DFT results

formula, symmetry, system, theory, E_vac − E_CBM [eV]
ordered In0.25Al0.75As(1 0 0) slab, #215, "terminated by In (out of InAl) over 2 As, from the bulk band edges", HSE06, 2.8